DFT results

Formula; System; Method; Remark; Minimum adsorbate–surface Ru–Si distance [angstrom]; Minimum Ru-Ru bond length between adsorbate and surface [angstrom]; Minimum adsorbate–surface C–Ru distance [angstrom]; Length of the longest Ru-C bond within the adsorbed species [angstrom]; Length of the longest C-O bond within the adsorbed species [angstrom]
Ru(CO)4 adsorbed on Ru/Si-terminated CsCl-type RuSi(110) precovered with 3.1 N(CH3)2 per nm²; slab area 0.97 × 10⁻¹⁴ cm² per cell; rev-vdW-DF2; the surface itself rearranges; 2.50; 2.89; 2.00; 2.17; 1.19